Relaxed structures from a DFT study of N on O's site in a stack of amorphous Al2O3 between TiN(001) electrodes with 5.2 more O per nm²

They can include metastable forms and reference structures, such as a clean host or a free molecule. Learned potentials proposed many of the starting structures, and made any amorphous part.

A periodic cell (Al68N66O113Ti65, net moment 1 μB), relaxed in r2SCAN:
312
Lattice="10.79 0 0 0 10.79 0 0.1492 -0.0123 27.499" pbc="T T T"
Ti 8.827 4.169 0.042
N 0.969 0.556 0.149
N 9.307 2.19 0.139
N 0.168 4.619 0.111
Ti 2.307 5.045 0.086
N 4.32 5.487 0.089
N 8.482 6.369 0.12
Ti 10.619 6.864 0.096
Ti 8.066 8.499 0.073
N 5.146 1.331 0.164
N 2.666 2.99 0.16
N 6.796 3.835 0.15
N 1.835 7.172 0.241
N 5.936 7.97 0.2
N 10.116 8.855 0.19
N 3.492 9.627 0.216
N 7.62 10.476 0.153
N 8.872 4.249 2.145
N 9.705 0.116 2.205
Ti 0.978 0.549 2.24
N 3.073 0.928 2.227
Ti 5.143 1.357 2.22
N 7.213 1.762 2.21
Ti 9.297 2.15 2.222
N 0.584 2.59 2.195
Ti 2.687 2.986 2.232
N 4.728 3.414 2.242
Ti 6.769 3.813 2.223
Ti 0.177 4.62 2.203
N 2.248 5.07 2.195
Ti 4.329 5.48 2.245
N 6.385 5.911 2.17
Ti 8.447 6.337 2.201
N 10.544 6.748 2.195
N 3.9 7.567 2.24
Ti 5.921 7.988 2.228
N 8.039 8.416 2.189
N 1.414 9.252 2.232
Ti 3.486 9.651 2.245
N 5.554 10.066 2.229
Ti 7.628 10.504 2.242
Ti 1.868 7.175 2.265
Ti 10.133 8.875 2.269
Ti 9.706 0.11 4.334
N 0.993 0.516 4.335
N 5.146 1.343 4.339
N 9.294 2.176 4.321
N 2.657 3.002 4.334
N 6.8 3.837 4.337
Ti 8.879 4.258 4.316
N 0.166 4.667 4.315
Ti 2.239 5.078 4.316
Ti 6.389 5.905 4.325
N 8.463 6.329 4.316
Ti 10.537 6.741 4.309
N 5.973 7.987 4.34
Ti 8.045 8.404 4.325
N 10.124 8.824 4.348
Ti 1.409 9.232 4.346
N 7.634 10.481 4.336
Ti 3.078 0.923 4.378
Ti 7.212 1.765 4.36
Ti 0.587 2.594 4.369
Ti 4.731 3.414 4.386
N 4.316 5.492 4.354
N 1.825 7.157 4.351
Ti 3.899 7.572 4.389
N 3.484 9.644 4.352
Ti 5.559 10.064 4.37
Ti 0.977 0.489 6.439
Ti 5.151 1.319 6.447
Ti 9.305 2.151 6.429
Ti 2.654 3.004 6.438
Ti 0.163 4.685 6.411
Ti 8.479 6.354 6.416
Ti 5.983 7.998 6.437
Ti 10.126 8.832 6.447
Ti 7.656 10.47 6.428
N 9.711 0.101 6.466
N 3.068 0.919 6.512
N 7.223 1.759 6.486
N 0.581 2.592 6.487
N 4.728 3.413 6.516
Ti 6.805 3.851 6.458
N 8.884 4.257 6.476
N 2.234 5.075 6.489
Ti 4.308 5.497 6.475
N 6.395 5.92 6.487
N 10.533 6.745 6.455
Ti 1.8 7.158 6.451
N 3.903 7.57 6.512
N 8.052 8.41 6.491
N 1.409 9.227 6.485
Ti 3.483 9.636 6.451
N 5.565 10.056 6.523
N 1.001 0.508 8.514
N 5.135 1.323 8.527
N 9.306 2.171 8.478
N 2.654 2.983 8.526
N 6.818 3.848 8.529
N 0.157 4.68 8.536
N 4.318 5.489 8.54
N 8.454 6.345 8.489
N 1.807 7.132 8.479
N 5.994 7.999 8.542
N 10.111 8.839 8.503
N 7.643 10.489 8.535
Ti 3.072 0.883 8.642
Ti 7.245 1.702 8.621
Ti 0.593 2.58 8.602
Ti 4.662 3.347 8.636
Ti 8.914 4.256 8.618
Ti 3.915 7.609 8.635
N 3.506 9.634 8.561
Ti 2.179 5.089 8.744
Ti 6.465 5.978 8.679
Ti 8.038 8.458 8.718
Ti 10.511 6.748 8.812
Ti 1.384 9.214 8.79
Ti 5.582 10.059 8.784
Ti 9.742 0.118 8.893
O 7.156 1.99 10.445
O 2.517 5.12 10.545
O 6.271 5.647 10.509
O 3.899 7.31 10.543
O 1.463 8.99 10.514
O 9.83 0.146 10.616
O 3.066 0.911 10.641
O 0.537 2.644 10.566
O 4.871 3.609 10.567
O 8.665 4.159 10.55
O 10.383 6.864 10.555
Al 6.788 3.85 10.728
O 8.013 8.541 10.652
Al 4.406 5.536 10.76
O 5.648 10.08 10.791
Al 1.848 1.882 11.529
Al 10.021 3.496 11.468
Al 2.534 8.014 11.476
Al 9.382 7.847 11.579
Al 4.224 10.778 11.626
Al 6.977 9.327 11.98
Al 7.436 1.68 12.139
O 2.744 3.195 12.3
Al 2.006 4.928 12.295
O 3.391 9.35 12.312
Al 9.965 0.115 12.399
O 7.865 0.012 12.484
O 9.172 2.221 12.453
O 6.487 3.186 12.497
O 0.22 4.515 12.48
O 4.38 5.227 12.536
O 0.954 0.83 12.624
Al 4.601 3.324 12.582
O 1.937 6.769 12.555
O 10.218 9.072 12.615
O 8.562 6.808 12.789
O 4.717 1.157 12.908
N 7.986 7.955 13.24
O 5.796 8.839 13.337
Al 4.128 8.746 13.78
O 9.995 0.501 14.24
Al 9.344 2.439 14.242
Al 10.612 8.445 14.215
O 8.973 4.215 14.325
Al 10.786 4.643 14.324
O 1.932 4.915 14.268
Al 0.992 1.167 14.413
O 4.418 3.753 14.448
Al 4.752 5.57 14.372
O 10.686 6.634 14.419
Al 1.961 6.816 14.429
O 3.787 7.137 14.397
O 1.574 8.664 14.445
Al 4.208 0.946 14.614
O 2.683 1.8 14.609
O 0.259 2.791 14.612
O 6.449 6.151 14.59
Al 6.78 8.057 14.672
Al 2.74 3.494 15.02
O 3.825 10.031 14.966
O 8.054 1.608 15.11
Al 7.792 5.157 15.227
O 7.339 9.726 15.408
Al 8.816 10.682 15.449
O 9.859 9.078 15.681
Al 2.296 9.573 15.763
O 1.322 0.21 15.906
O 5.229 1.444 15.956
Al 6.76 2.27 16.014
O 6.952 3.973 16.244
Al 10.514 6.465 16.247
O 1.528 6.797 16.19
O 10.701 4.723 16.293
O 8.672 6.327 16.281
O 5.973 8.014 16.331
O 4.379 5.527 16.405
O 2.299 3.579 16.791
Al 6.911 9.372 17.091
Al 5.431 6.627 17.226
O 2.822 8.751 17.243
O 8.857 0.057 17.303
Al 0.572 3.598 17.425
O 10.753 1.939 17.533
Al 9.812 9.21 17.516
Al 3.527 4.573 17.632
Al 1.301 0.714 17.663
O 3.241 0.919 17.813
O 6.93 1.913 17.77
Al 1.741 7.339 17.818
O 10.535 7.449 17.812
Al 5.051 1.459 17.852
Al 8.288 6.692 17.984
O 8.157 8.461 17.975
O 0.593 9.87 18.012
Al 6.86 3.859 18.146
O 6.753 5.812 18.1
O 5.661 10.152 18.114
O 4.803 3.38 18.154
Al 8.974 1.661 18.287
O 8.713 3.524 18.342
Al 4.158 9.141 18.287
O 2.446 5.779 18.451
O 4.696 7.482 18.591
O 0.388 3.935 19.246
O 9.213 6.127 19.444
O 1.44 0.733 19.555
Al 3.184 1.021 19.625
O 1.449 7.747 19.61
O 5.001 1.262 19.732
Al 9.467 4.371 19.668
Al 0.949 9.789 19.779
O 3.67 9.891 19.812
O 6.589 3.8 19.893
Al 10.452 7.394 19.919
O 9.199 1.219 20.034
O 4.344 5.283 20.032
O 10.001 9.187 20.026
O 3.051 2.774 20.19
Al 4.807 3.462 20.182
Al 2.778 6.24 20.178
Al 5.247 6.874 20.245
Al 5.64 10.321 20.238
O 6.177 8.513 20.431
Al 1.505 3.471 20.596
Al 8.84 10.33 21.007
O 3.706 7.48 21.137
O 7.101 0.15 21.177
O 1.793 5.138 21.171
O 8.9 3.853 21.272
O 6.602 6.2 21.316
O 1.638 9.754 21.418
Al 6.939 4.36 21.537
Al 3.369 9.182 21.634
Al 9.642 2.109 21.654
O 10.624 6.862 21.656
O 0.554 2.681 21.845
Al 7.01 7.862 21.837
O 4.857 10.154 21.911
O 5.378 3.431 21.952
O 8.525 8.711 22.026
O 9.917 0.316 22.233
Al 0.921 5.76 22.537
Al 6.024 0.421 22.683
Al 0.678 10.436 22.759
Al 9.763 7.809 22.904
O 7.314 4.618 23.29
O 9.038 2.438 23.401
O 1.644 0.937 23.51
O 4.721 1.383 23.466
O 2.766 3.555 23.46
O 6.425 7.761 23.52
O 0.256 8.864 23.524
O 3.029 9.447 23.48
Al 1.252 2.73 23.619
Al 4.515 3.328 23.556
O 0.128 4.569 23.616
O 2.002 6.705 23.561
Al 9.015 4.297 23.7
O 9.001 6.474 23.745
O 4.709 5.298 23.799
O 7.327 10.643 23.799
Al 3.303 0.385 24.004
Al 6.313 5.957 23.963
Al 1.871 8.345 24.264
Al 8.518 1.081 24.459
Al 3.241 5.835 24.547
Al 6.947 9.068 24.651
O 0.695 2.88 25.439
O 4.868 3.328 25.416
O 9.711 0.26 25.468
O 9.203 4.529 25.54
Al 0.34 4.768 25.521
Al 8.75 6.491 25.534
O 3.713 7.317 25.483
O 7.44 1.834 25.618
O 6.91 6.029 25.621
O 8.229 8.314 25.628
O 5.661 9.73 25.622
O 3.243 0.774 25.683
O 2.141 5.09 25.702
O 10.634 6.564 25.759
O 1.579 9.127 25.761
Ti 4.888 3.378 27.125
Ti 9.856 0.116 27.228
Ti 3.975 7.55 27.238
Ti 7.331 1.734 27.346
Ti 0.751 2.52 27.275
Ti 3.237 0.92 27.393
Ti 5.651 10.007 27.362
Ti 6.475 5.918 27.478
Ti 1.557 9.273 27.475

A periodic cell (Al68N66O113Ti65, net moment 2 μB), relaxed in r2SCAN:
312
Lattice="10.79 0 0 0 10.79 0 0.1492 -0.0123 27.499" pbc="T T T"
Ti 8.805 4.175 0.051
N 0.142 4.618 0.124
Ti 2.285 5.048 0.091
N 4.293 5.508 0.072
N 8.465 6.372 0.124
Ti 10.597 6.866 0.106
Ti 8.053 8.502 0.082
N 0.951 0.56 0.16
N 5.13 1.331 0.171
N 9.289 2.192 0.151
N 2.648 2.99 0.166
N 6.775 3.84 0.156
N 1.819 7.178 0.244
N 5.911 7.972 0.199
N 10.101 8.86 0.204
N 3.474 9.62 0.22
N 7.598 10.478 0.158
N 9.685 0.118 2.225
N 3.053 0.929 2.233
Ti 5.127 1.357 2.221
N 7.193 1.764 2.218
Ti 9.275 2.15 2.231
N 0.564 2.591 2.206
Ti 2.67 2.991 2.236
N 4.708 3.42 2.241
Ti 6.744 3.818 2.224
N 8.851 4.252 2.153
Ti 0.159 4.625 2.209
N 2.227 5.075 2.201
Ti 4.306 5.492 2.245
N 6.364 5.917 2.171
Ti 8.427 6.345 2.206
N 10.525 6.751 2.205
Ti 5.899 7.992 2.227
N 8.019 8.419 2.196
Ti 3.466 9.647 2.242
N 5.533 10.067 2.238
Ti 7.609 10.502 2.248
Ti 0.958 0.551 2.25
Ti 1.85 7.18 2.272
N 3.879 7.571 2.258
Ti 10.113 8.876 2.285
N 1.395 9.254 2.252
N 0.974 0.522 4.34
N 5.126 1.348 4.339
N 9.274 2.18 4.328
N 2.637 3.007 4.337
N 6.78 3.84 4.339
Ti 8.858 4.261 4.326
N 0.145 4.671 4.322
Ti 2.219 5.082 4.319
Ti 6.371 5.91 4.328
N 8.443 6.333 4.325
Ti 10.514 6.742 4.316
N 5.954 7.99 4.343
Ti 8.024 8.406 4.326
N 7.613 10.483 4.345
Ti 9.686 0.112 4.361
Ti 3.057 0.928 4.384
Ti 7.193 1.77 4.364
Ti 0.564 2.601 4.38
Ti 4.713 3.42 4.387
N 4.296 5.497 4.356
N 1.805 7.159 4.359
Ti 3.884 7.576 4.4
N 10.103 8.826 4.37
Ti 1.391 9.234 4.38
N 3.464 9.647 4.352
Ti 5.536 10.065 4.395
Ti 0.96 0.507 6.44
Ti 5.133 1.344 6.447
Ti 9.276 2.161 6.428
Ti 2.639 3.016 6.438
Ti 0.143 4.691 6.417
Ti 8.463 6.358 6.427
Ti 5.979 7.99 6.44
Ti 7.637 10.472 6.442
N 9.693 0.104 6.509
N 3.049 0.927 6.512
N 7.202 1.765 6.494
N 0.559 2.602 6.49
N 4.709 3.421 6.517
Ti 6.782 3.856 6.459
N 8.863 4.259 6.483
N 2.215 5.08 6.495
Ti 4.288 5.498 6.475
N 6.377 5.922 6.489
N 10.512 6.747 6.468
Ti 1.779 7.145 6.46
N 3.887 7.573 6.514
N 8.033 8.411 6.503
Ti 10.093 8.82 6.468
N 1.388 9.228 6.517
Ti 3.464 9.638 6.45
N 5.544 10.061 6.531
N 0.986 0.515 8.514
N 5.113 1.344 8.525
N 9.286 2.162 8.503
N 2.637 2.994 8.529
N 6.798 3.848 8.541
N 4.301 5.496 8.543
N 8.43 6.343 8.498
N 1.796 7.137 8.486
N 7.623 10.501 8.53
Ti 3.04 0.904 8.627
Ti 7.22 1.709 8.64
Ti 0.576 2.595 8.597
Ti 4.651 3.351 8.64
Ti 8.888 4.25 8.617
N 0.137 4.685 8.559
Ti 3.9 7.603 8.632
N 5.984 7.999 8.56
N 10.088 8.845 8.579
N 3.466 9.637 8.587
Ti 2.165 5.092 8.743
Ti 6.447 5.98 8.681
Ti 1.425 9.224 8.671
Ti 5.542 10.074 8.669
Ti 9.731 0.158 8.783
Ti 10.477 6.718 8.849
Ti 7.983 8.454 8.79
O 7.142 1.991 10.468
O 2.511 5.117 10.541
O 6.25 5.661 10.511
O 3.855 7.328 10.533
O 1.264 8.971 10.547
O 3.038 0.93 10.632
O 0.509 2.632 10.563
O 4.865 3.616 10.574
O 8.652 4.158 10.559
O 10.351 7.019 10.55
O 9.887 10.703 10.609
Al 6.78 3.87 10.726
O 8.122 8.653 10.673
O 5.63 10.133 10.739
Al 4.388 5.556 10.754
Al 10.141 8.798 10.853
Al 1.843 1.916 11.525
Al 10.018 3.514 11.466
Al 2.481 8.048 11.452
Al 4.218 0.024 11.581
Al 6.953 9.462 11.79
Al 7.402 1.716 12.174
O 2.756 3.207 12.299
Al 2.017 4.943 12.294
O 3.443 9.344 12.257
Al 9.951 0.246 12.423
O 9.193 2.191 12.444
O 7.849 0.043 12.479
O 6.493 3.234 12.505
O 0.235 4.505 12.473
O 4.372 5.248 12.529
O 1.933 6.779 12.527
O 0.948 0.881 12.624
Al 4.607 3.364 12.571
O 10.231 9.229 12.6
O 8.465 6.771 12.795
O 4.767 1.139 12.883
O 5.995 8.692 13.197
N 8.468 7.661 13.645
Al 4.281 8.71 13.669
Al 10.474 8.37 14.121
O 1.967 4.923 14.247
O 10.008 0.569 14.274
Al 9.374 2.436 14.264
O 8.992 4.206 14.321
Al 10.816 4.644 14.32
Al 1.02 1.164 14.42
O 4.437 3.757 14.433
Al 4.759 5.579 14.376
O 10.719 6.567 14.415
Al 1.956 6.842 14.395
O 3.815 7.164 14.351
O 1.487 8.639 14.393
Al 4.232 0.917 14.584
O 2.717 1.783 14.578
O 0.301 2.803 14.616
O 6.475 6.137 14.57
Al 6.873 8.023 14.663
O 3.878 9.976 14.864
Al 2.753 3.483 14.984
O 8.032 1.61 15.072
Al 7.81 5.139 15.242
O 7.357 9.709 15.361
Al 8.828 10.683 15.436
O 9.868 9.095 15.651
Al 2.32 9.511 15.66
O 1.389 0.176 15.882
O 5.234 1.423 15.937
Al 6.755 2.265 16.003
O 6.956 3.965 16.242
Al 10.557 6.445 16.244
O 1.57 6.791 16.172
O 10.73 4.707 16.297
O 8.705 6.296 16.291
O 6.024 7.998 16.301
O 4.404 5.542 16.378
O 2.328 3.564 16.761
Al 6.942 9.374 17.067
Al 5.455 6.634 17.219
O 2.84 8.765 17.201
O 8.845 0.05 17.285
Al 0.604 3.567 17.405
O 10.783 1.907 17.503
Al 9.838 9.197 17.471
Al 1.347 0.683 17.638
Al 3.546 4.572 17.593
O 3.269 0.912 17.81
Al 5.072 1.44 17.844
O 6.928 1.909 17.756
Al 1.772 7.342 17.8
O 10.571 7.453 17.788
Al 8.307 6.683 17.978
O 8.184 8.453 17.954
O 0.59 9.876 18.02
O 4.815 3.389 18.148
Al 6.872 3.844 18.141
O 6.769 5.807 18.093
O 5.679 10.153 18.075
Al 9.011 1.641 18.285
O 8.729 3.497 18.334
Al 4.168 9.156 18.261
O 2.483 5.776 18.433
O 4.721 7.499 18.577
O 0.408 3.903 19.223
O 9.247 6.113 19.419
O 1.467 0.742 19.541
Al 3.212 1.016 19.623
O 1.473 7.728 19.601
O 5.03 1.254 19.721
Al 9.49 4.355 19.651
Al 0.944 9.815 19.788
O 3.701 9.89 19.802
O 6.607 3.8 19.889
Al 10.475 7.392 19.909
O 9.239 1.204 20.037
O 4.365 5.293 20.046
O 10.02 9.177 20.048
O 3.08 2.766 20.203
Al 4.822 3.478 20.174
Al 2.79 6.243 20.169
Al 5.265 6.886 20.243
Al 5.662 10.32 20.239
O 6.205 8.52 20.434
Al 1.523 3.457 20.572
Al 8.872 10.324 21.031
O 1.792 5.128 21.143
O 3.726 7.487 21.13
O 7.126 0.154 21.184
O 8.93 3.842 21.26
O 6.63 6.205 21.31
O 1.667 9.766 21.413
Al 6.962 4.363 21.528
O 10.609 6.854 21.642
Al 3.386 9.185 21.631
Al 9.682 2.099 21.66
Al 7.044 7.864 21.837
O 0.593 2.692 21.854
O 5.396 3.429 21.947
O 4.868 10.174 21.909
O 8.549 8.724 22.056
O 9.971 0.307 22.245
Al 0.896 5.741 22.501
Al 6.038 0.439 22.675
Al 0.732 10.408 22.798
Al 9.804 7.818 22.922
O 7.33 4.619 23.282
O 9.043 2.429 23.397
O 1.692 0.963 23.506
O 4.729 1.402 23.47
O 2.785 3.678 23.543
O 1.996 6.649 23.513
O 6.433 7.768 23.513
O 0.328 8.827 23.542
O 3.056 9.444 23.485
Al 1.279 2.755 23.634
Al 4.556 3.336 23.562
O 10.913 4.559 23.616
Al 9.021 4.284 23.704
O 9.007 6.488 23.75
O 4.743 5.29 23.798
O 7.324 10.654 23.808
Al 3.332 0.375 24.014
Al 6.332 5.967 23.953
Al 2.008 8.259 24.33
Al 8.518 1.085 24.467
Al 3.177 5.661 24.452
Al 6.946 9.073 24.647
O 0.688 2.876 25.443
O 4.865 3.329 25.427
O 3.558 7.297 25.4
O 9.705 0.26 25.478
O 9.192 4.527 25.541
Al 0.312 4.768 25.532
Al 8.743 6.502 25.533
O 7.438 1.841 25.623
O 6.906 6.038 25.619
O 8.22 8.323 25.636
O 5.64 9.711 25.614
O 3.251 0.772 25.692
O 2.101 5.084 25.725
O 10.621 6.564 25.772
O 1.58 9.145 25.76
Ti 4.873 3.384 27.137
Ti 9.837 0.119 27.237
Ti 3.919 7.537 27.162
Ti 0.731 2.521 27.283
Ti 3.222 0.926 27.402
Ti 7.313 1.735 27.352
Ti 5.629 9.996 27.357
Ti 6.454 5.934 27.475
Ti 1.532 9.28 27.469

A periodic cell (Al68N66O113Ti65, net moment 1 μB), relaxed in r2SCAN:
312
Lattice="10.79 0 0 0 10.79 0 0.1492 -0.0123 27.499" pbc="T T T"
Ti 8.804 4.175 0.035
N 0.954 0.566 0.143
N 9.288 2.198 0.135
N 6.778 3.844 0.143
N 0.143 4.626 0.114
Ti 2.286 5.055 0.078
N 4.295 5.512 0.063
N 8.464 6.379 0.114
Ti 10.598 6.871 0.092
Ti 8.055 8.509 0.061
N 7.599 10.481 0.146
N 5.132 1.335 0.162
N 2.649 2.996 0.156
N 1.821 7.18 0.23
N 5.913 7.976 0.186
N 10.1 8.863 0.185
N 3.476 9.625 0.205
N 8.852 4.258 2.139
N 9.686 0.124 2.198
Ti 0.961 0.556 2.235
N 3.055 0.935 2.219
Ti 5.125 1.362 2.21
N 7.193 1.769 2.204
Ti 9.277 2.158 2.216
N 0.565 2.598 2.188
Ti 2.669 2.996 2.225
N 4.708 3.425 2.227
Ti 6.748 3.824 2.213
Ti 0.156 4.629 2.197
N 2.228 5.08 2.189
Ti 4.309 5.499 2.237
N 6.364 5.923 2.159
Ti 8.424 6.348 2.194
N 10.525 6.757 2.191
N 3.881 7.576 2.243
Ti 5.896 7.995 2.214
N 8.019 8.425 2.185
N 1.395 9.259 2.227
Ti 3.468 9.651 2.23
N 5.534 10.072 2.224
Ti 7.607 10.509 2.234
Ti 1.853 7.185 2.259
Ti 10.116 8.883 2.265
Ti 9.686 0.118 4.327
N 0.973 0.526 4.328
N 5.126 1.354 4.327
N 9.273 2.186 4.313
N 2.637 3.013 4.325
N 6.78 3.847 4.327
Ti 8.86 4.269 4.308
N 0.146 4.677 4.308
Ti 2.218 5.088 4.307
N 4.296 5.503 4.344
Ti 6.37 5.916 4.317
N 8.442 6.339 4.309
Ti 10.516 6.75 4.303
N 1.805 7.166 4.345
N 5.952 7.996 4.33
Ti 8.024 8.413 4.324
N 10.104 8.833 4.344
Ti 1.389 9.24 4.339
N 3.462 9.653 4.341
N 7.614 10.491 4.328
Ti 3.058 0.932 4.368
Ti 7.192 1.774 4.351
Ti 0.567 2.606 4.359
Ti 4.71 3.424 4.371
Ti 3.879 7.582 4.383
Ti 5.538 10.073 4.374
Ti 0.951 0.5 6.43
Ti 5.129 1.344 6.433
Ti 9.284 2.164 6.418
Ti 2.631 3.018 6.426
Ti 6.787 3.863 6.446
Ti 0.143 4.694 6.403
Ti 8.459 6.363 6.411
Ti 1.781 7.165 6.446
Ti 5.96 7.999 6.431
Ti 10.11 8.842 6.445
Ti 3.446 9.643 6.439
Ti 7.646 10.484 6.421
N 9.691 0.111 6.46
N 3.044 0.932 6.499
N 7.202 1.771 6.475
N 0.56 2.603 6.478
N 4.707 3.425 6.503
N 8.864 4.267 6.468
N 2.213 5.086 6.48
Ti 4.287 5.504 6.465
N 6.375 5.93 6.477
N 10.512 6.755 6.452
N 3.881 7.579 6.505
N 8.031 8.421 6.495
N 1.386 9.236 6.48
N 5.541 10.068 6.516
N 0.979 0.518 8.505
N 5.109 1.346 8.508
N 9.287 2.183 8.467
N 2.633 2.995 8.513
N 6.802 3.857 8.517
N 0.138 4.689 8.526
N 4.298 5.5 8.526
N 8.431 6.357 8.482
N 1.786 7.142 8.476
N 5.971 8.007 8.534
N 10.088 8.849 8.511
N 3.474 9.645 8.54
N 7.624 10.501 8.528
Ti 3.038 0.901 8.62
Ti 7.228 1.716 8.612
Ti 0.568 2.595 8.597
Ti 4.646 3.353 8.632
Ti 8.895 4.265 8.615
Ti 3.895 7.615 8.633
Ti 2.163 5.097 8.748
Ti 6.445 5.988 8.67
Ti 8.009 8.472 8.696
Ti 5.54 10.082 8.671
Ti 10.489 6.754 8.796
Ti 1.372 9.22 8.797
Ti 9.724 0.131 8.889
O 7.149 1.998 10.434
O 4.863 3.615 10.549
O 8.654 4.166 10.547
O 2.51 5.116 10.539
O 6.259 5.653 10.496
O 10.344 6.847 10.542
O 3.89 7.311 10.534
O 1.484 9.001 10.522
O 9.811 0.176 10.613
O 3.023 0.929 10.618
O 0.517 2.656 10.556
Al 6.776 3.859 10.721
O 7.966 8.566 10.7
O 5.569 10.145 10.725
Al 4.398 5.54 10.761
Al 1.832 1.909 11.522
Al 10.009 3.508 11.476
Al 9.398 7.889 11.545
Al 2.542 8.02 11.499
Al 4.169 0.022 11.604
Al 6.848 9.47 11.801
Al 7.439 1.697 12.131
O 2.755 3.196 12.288
Al 2.015 4.925 12.306
O 3.472 9.325 12.312
Al 10.02 0.108 12.393
O 7.798 0.015 12.459
O 9.167 2.224 12.458
O 6.482 3.193 12.483
O 0.231 4.497 12.485
O 4.383 5.225 12.531
O 1.938 6.756 12.541
O 0.97 0.835 12.616
Al 4.604 3.331 12.592
O 10.224 9.097 12.553
O 8.474 7.018 12.806
O 4.713 1.145 12.895
O 5.998 8.692 13.245
Al 4.294 8.707 13.735
N 8.571 7.763 13.947
O 10.001 0.486 14.231
Al 10.405 8.37 14.223
Al 9.357 2.431 14.251
O 8.988 4.211 14.335
Al 10.813 4.626 14.342
O 1.966 4.898 14.26
Al 1.006 1.143 14.419
O 4.438 3.747 14.444
Al 4.761 5.571 14.384
Al 1.929 6.835 14.415
O 3.801 7.15 14.368
O 1.449 8.634 14.423
O 10.742 6.537 14.452
Al 4.214 0.916 14.609
O 2.7 1.786 14.591
O 0.275 2.769 14.612
O 6.469 6.128 14.597
Al 6.894 8.022 14.709
O 3.861 9.978 14.905
Al 2.762 3.479 15.013
O 8.096 1.604 15.156
Al 7.813 5.144 15.261
O 7.356 9.753 15.433
Al 8.861 10.676 15.503
Al 2.292 9.505 15.685
O 9.91 9.13 15.777
O 1.381 0.185 15.898
O 5.235 1.429 15.948
Al 6.772 2.25 16.026
O 1.575 6.775 16.204
O 6.962 3.957 16.257
O 10.742 4.677 16.316
O 8.723 6.264 16.346
Al 10.568 6.416 16.289
O 6.03 8 16.337
O 4.4 5.533 16.394
O 2.336 3.553 16.786
Al 6.954 9.371 17.115
Al 5.452 6.625 17.231
O 2.856 8.75 17.207
O 8.864 0.052 17.371
Al 0.615 3.555 17.433
O 10.798 1.9 17.536
Al 3.546 4.571 17.614
Al 9.852 9.207 17.577
Al 1.361 0.681 17.658
O 3.272 0.917 17.828
O 6.912 1.909 17.781
Al 1.79 7.339 17.824
O 10.594 7.431 17.848
Al 5.065 1.462 17.859
Al 8.294 6.671 18.013
O 8.188 8.439 18.003
O 0.649 9.859 18.043
O 6.757 5.797 18.117
O 5.689 10.135 18.133
O 4.81 3.39 18.172
Al 6.878 3.835 18.152
Al 9.038 1.643 18.316
Al 4.172 9.141 18.276
O 8.735 3.487 18.357
O 2.486 5.765 18.46
O 4.713 7.481 18.596
O 0.41 3.9 19.246
O 9.237 6.103 19.449
O 1.472 0.746 19.572
Al 3.216 1.013 19.644
O 1.503 7.729 19.629
O 5.029 1.254 19.737
Al 9.491 4.351 19.671
Al 0.988 9.802 19.806
O 3.684 9.881 19.808
O 6.617 3.794 19.901
Al 10.491 7.381 19.893
O 10.034 9.183 20.02
O 9.258 1.216 20.067
O 4.374 5.285 20.074
O 3.088 2.764 20.226
Al 4.83 3.471 20.186
Al 2.803 6.241 20.191
Al 5.677 10.314 20.222
Al 5.274 6.875 20.257
O 6.211 8.509 20.439
Al 1.531 3.454 20.586
Al 8.889 10.327 21.029
O 7.139 0.148 21.171
O 1.801 5.123 21.157
O 3.743 7.48 21.154
O 8.942 3.846 21.289
O 6.64 6.198 21.33
O 1.679 9.758 21.439
Al 6.97 4.357 21.537
O 10.618 6.861 21.636
Al 3.402 9.179 21.637
Al 9.698 2.094 21.677
Al 7.06 7.863 21.834
O 0.606 2.69 21.874
O 4.879 10.177 21.898
O 5.412 3.415 21.956
O 8.565 8.727 22.046
O 9.979 0.299 22.262
Al 0.893 5.745 22.498
Al 6.048 0.444 22.657
Al 0.74 10.404 22.814
Al 9.815 7.822 22.916
O 7.334 4.61 23.293
O 9.054 2.424 23.404
O 1.709 0.958 23.514
O 4.742 1.399 23.47
O 2.002 6.642 23.509
O 6.438 7.773 23.506
O 3.082 9.435 23.493
Al 1.296 2.749 23.641
Al 4.574 3.329 23.566
O 2.798 3.687 23.559
O 10.914 4.567 23.616
O 0.339 8.82 23.551
Al 9.027 4.278 23.689
O 9.005 6.495 23.738
O 4.753 5.286 23.792
O 7.328 10.654 23.796
Al 6.338 5.971 23.937
Al 3.35 0.366 24.012
Al 2.029 8.248 24.329
Al 3.174 5.627 24.427
Al 8.524 1.078 24.46
Al 6.945 9.079 24.635
O 0.692 2.879 25.439
O 4.873 3.33 25.428
O 3.561 7.287 25.39
O 9.71 0.256 25.473
O 9.192 4.53 25.534
Al 0.311 4.771 25.523
Al 8.743 6.504 25.519
O 7.438 1.836 25.61
O 6.906 6.044 25.609
O 8.219 8.328 25.626
O 5.64 9.717 25.604
O 3.262 0.779 25.686
O 2.099 5.087 25.72
O 10.62 6.567 25.762
O 1.594 9.147 25.751
Ti 4.875 3.389 27.136
Ti 3.92 7.538 27.144
Ti 9.841 0.123 27.232
Ti 7.313 1.738 27.337
Ti 0.734 2.526 27.279
Ti 5.627 10 27.347
Ti 3.224 0.932 27.392
Ti 6.456 5.94 27.458
Ti 1.537 9.285 27.458
